Computed values

monoclinic hafnia, Sn_{Hf}-H_{i}, charge +1, atom: Sn with 7 O at 2.02 to 2.35 Å, part of the defect
functional: r2SCAN ΔSCF
remark: such values missed their lab check, which had only other elements
core-level Sn 3d binding-energy shift (relative to Sn on Hf's site at charge 0): 0.43 eV
initial-state part of the Sn 3d shift (relative to Sn on Hf's site at charge 0): 0.43 eV
final-state (screening) part of the Sn 3d shift (relative to Sn on Hf's site at charge 0): 0.00 eV

wurtzite zinc(II) oxide, Ga_{Zn}-Sn_{Zn}, charge +1, atom: Sn with 4 O at 2.12 to 2.47 Å, part of the defect
functional: HSE06 ΔSCF on r2SCAN geometries
remark: such values missed their lab check, which had only other elements
core-level Sn 3d binding-energy shift (relative to Sn on Zn's site at charge +2): -2.16 eV